Simulation summary

[r²SCAN on HSE06 geometries] β-Si3N4 in P63/m, C on Si's site next to Hf on Si's site, charge -3, spin 1/2, about C1 symmetry, nucleus: Si with 4 N at 1.69 to 1.75 Å, 4.06 Å from the atom with the most spin: Voronoi spin population of the atom = 0.008 electrons
[GGA-PBEsol] OH/H-terminated Si(100)-(2×1) (one of each per dimer, all OH on the same side of the dimer row), band of the antisymmetric Hf-O stretch of O bonded to Hf and Si (mixed with the Si-O stretch of O bonded to Hf and Si; one mode per cell) at the reacting site after the step O-H* + O-HfCl3* → (O)2HfCl2* + HCl (earlier: HfCl4 binds at O-H and loses Cl as HCl), lateral cell size 1.2 nm² (remark: the product may have lower forms): vibrational frequency in the harmonic approximation = 525 cm⁻¹
[binary-encounter-Bethe (BEB) theory on Hartree-Fock orbitals with an ωB97M-V threshold] gaseous Cr(C6H6)(CO)2, name: (benzene)dicarbonylchromium (remark: not checked against measurements; a ground state's spin is unsure): total electron-impact ionization cross section Q_ion(50 eV) = 18.8 Å², total electron-impact ionization cross section Q_ion(70 eV) = 20.5 Å², total electron-impact ionization cross section Q_ion(100 eV) = 20.5 Å², total electron-impact ionization cross section Q_ion(200 eV) = 17.0 Å², total electron-impact ionization cross section Q_ion(500 eV) = 10.4 Å², total electron-impact ionization cross section Q_ion(1000 eV) = 6.40 Å²
[r²SCAN] amorphous In-Ga-Zn oxide (In:Ga:Zn = 1:3:6), O atom (neighbours Ga at 1.82 Å (which has 4 O), Zn at 1.92 Å (4 O), In at 2.15 Å (5 O); 2.73 Å from the defect) at an O vacancy with one H 2.3 Å away (charge -1; as H on metal; the missing O was bonded to 1 Ga and 3 Zn; the metals nearest to the vacant site are Ga at 1.5 Å, Zn at 1.7 Å, Zn at 1.7 Å, Zn at 2.6 Å and In at 3.4 Å) (remark: such values missed their lab check; a learned potential made the glass; metals trap two of the electrons, and in HSE06 such forms are almost never as stable as charge +1): ¹⁷O C_Q = 4.42 MHz, asymmetry parameter of the nuclear quadrupole interaction = 0.21